First-principles data

[PBE0@PBE] In2GaPAs2 (space group Cm), (010) surface, 4.2 Å film: electron affinity = 3.0 eV
[PBE+rVV10L] 2H-WTe2 (space group P6_3/mmc), atomically thin sheet, 4-layer stack: electron affinity = 3.8 eV
[PBE+D3] stishovite (SiO2), (110) surface plane, 6.0 Å slab: electron affinity = 4.1 eV; vs lab value: SiO2 (phase not stated): electron affinity = 0.9 eV
[HSE06@PBE] orthorhombic HfZrO4 (space group Pmmn), (010) surface plane, 7.2 Å slab: electron affinity = 1.6 eV
[HSE06+D3(BJ)] monoclinic Sc5AlN6 (space group C2/m), (100) surface plane, 6.6 Å slab: electron affinity = 2.2 eV
[GGA-PBE] monoclinic WMoO6 (space group Pm), atomically thin sheet, thickness 1 layer (remark: doubtful): electron affinity = 7.1 eV
[GGA-PBEsol] tetragonal Si5C (space group I-4m2), (100) surface plane, hydrogen-terminated film, 5.4 Å thick: electron affinity = 3.9 eV
[GGA-PBE] GeSiO4 (space group P21), (100) surface, 4.4 Å film: electron affinity = 4.2 eV
[rev-vdW-DF2] monoclinic W2Se3Te (space group C2/m), atomically thin sheet, thickness 1 layer (remark: doubtful): electron affinity = 4.0 eV
[LDA] HfSnS4, film, in (110) orientation,, ~8 Å thick ({100} of the parent cubic lattice), outermost S replaced by Se: electron affinity = 5.6 eV
[r²SCAN] WSSe (space group R3m), sheet, 1 layer (remark: doubtful): electron affinity = 4.0 eV
[GGA-PBEsol] rhombohedral In4AlP4As (space group R3m), (11-20) surface plane, 4.1 Å slab: electron affinity = 3.7 eV
[LDA] tetragonal GeTiO4 (space group P-42_1m), (100) surface plane, 4.6 Å slab: electron affinity = 5.5 eV
[LDA] α-quartz GeO2, (0001) surface plane, 9.6 Å slab: electron affinity = 5.0 eV
[BLYP] tetragonal scheelite BiVO4 (space group I41/a), (001) surface, 11.6 Å film: electron affinity = 4.9 eV
[LAK] rhombohedral InAlN2 (space group R3m), (11-20) surface plane, 6.6 Å slab: electron affinity = 4.1 eV